Simulation summary

the reaction TaH2(NH2)Cp2* → TaH2Cp2* + NH2* on N-terminated ε-TaN(10-11) was studied in rev-vdW-DF2 (remark: the barrier may be too low, as DFT didn't follow the whole path), where its breaking Ta-N bond distance at the TS equals 3.51 angstrom, its rigid-slab imaginary frequency at the first-order saddle point, given as a positive number equals 77 cm⁻¹, its Q_ads^TS (Bader, net) equals -0.80 e and its ZPE correction to Ea,fwd equals -0.08 eV.